Compound & Case & Method & Remark & Enthalpy at 298 K relative to the separated reactants [kJ/mol] \\
\hline
reactant complex of the gas-phase reaction HfCpCl3 + Si(OH)2(OSiH3)2 → Hf(OSi(OH)(OSiH3)2)CpCl2 + HCl & singlet; second reactant: a molecular model of a geminal silanol; surface modeled: silica & PBE0-D3(BJ)//ωB97X-D3(BJ) & not checked against measurements & -61.5 \\
the product complex of the gas-phase silylation Al(C2H5)3 + Si2H6 → Al(C2H5)2(SiH3) + SiH3CH2CH3 & singlet & ωB97M-V//ωB97X-D3(BJ) & not checked against measurements & -37.5 \\